Calculated properties

Formula  Space group  Case  Method  MLIP-based SCPH lowest static phonon frequency of the superlattice at 300 K [cm^-1]  Static frequency of the softest cell-doubling mode at 300 K (SCPH, machine-learned potential) [cm^-1]  SCPH anharmonicity parameter σ at T = 300 K with quantum nuclear motion, using a machine-learning interatomic potential  F_vib(300 K, SCPH, MLIP) [meV per atom]  Lowest temperature of dynamical stability from SCPH with an MLIP [K]  MLIP-based SCPH anharmonicity σ at T = 300 K excluding zero-point fluctuations
Ga2Al4O9  C2/m  temperature: 300  PET-OMAD, anharmonic (SCPH), on a structure that the potential relaxed and DFT didn't  86  86  0.20  66.2  0.0  0.18